Computed values

According to HSE06@PBE, the (100) surface of ZrO2 in P42/nmc (9.0 Å film) has a computed smallest direct gap of 4.968 eV. In experiments on ZrO2 (tetragonal, P42/nmc), the smallest direct gap is 5.87 eV (film, nanostructure, 5 nm layers in Al2O3 nanolaminate, Al2O3 absorption subtracted, optical transmission and reflection).
According to HSE06@PBE, a 2D sheet of P-AuBr (2 layers) has a computed smallest direct gap of 2.585 eV.